According to DFT (PBEsol), Sn₄Si₉C (space group Cm, #8) (ε_[001] = +1.6%, uniaxial) has a calculated bandgap of 0.00 eV.
According to HISS, tungsten oxytetrafluoride (space group C2/c, #15) has a calculated bandgap of 7.10 eV.
At the HSE06 hybrid DFT level, V₁₁Co (space group Immm, #71) (ε_[001] = -2.4%, uniaxial) shows a calculated bandgap of 0.00 eV.
At the r²SCAN+rVV10 level, VNiGa (space group P63/mmc) shows a calculated bandgap of 0.00 eV.